First-principles data

Within HSE06, In substituting for Cd in Mg2CdZnTe4 (Amm2) (1 in 4) is found to have a calculated largest Eg near the Fermi energy of 1.738 eV and a calculated energy gap between occupied and unoccupied states of 0.000 eV.